Computed values

crystal & symmetry & functional & remark & mixing enthalpy with respect to Pnma Ni₂Al and Pnma Pt₂Al [meV/atom] \\
\hline
Ni-Pt-Al compound NiPtAl & Pnma & TM & doubtful: it includes the strain energy of another functional's geometry & -38.37 \\